adsorbate-free β-Si₃N₄(0001), N atom (bonded to 2 C and Si, and to Si of the surface; one of 2 alike) of intact adsorbed SiMe2(NMe2)2, θ = 0.67 nm⁻²
functional: PBEsol ΔSCF on r2SCAN+rVV10 geometries
remark: not checked against measurements; the surface is metastable, as it has a lower form; at best metastable, as a reacted form is lower
N 1s core-level binding energy minus that of N bonded to 2 C and one Si in SiMe2(NMe2)2(g): 2.06 eV

gaseous TiOI2, name: diiodooxotitanium
functional: G0W0@ωB97X-D3(BJ)//ωB97X-D3(BJ)
remark: not checked against measurements
IE of occupied level 1, numbered from the top with degenerate levels merged: 10.0 eV
IE of occupied level 2, numbered from the top with degenerate levels merged: 10.4 eV
IE of occupied level 3, numbered from the top with degenerate levels merged: 10.4 eV
IE of occupied level 4, numbered from the top with degenerate levels merged: 10.5 eV
IE of occupied level 5, numbered from the top with degenerate levels merged: 11.0 eV
IE of occupied level 6, numbered from the top with degenerate levels merged: 11.8 eV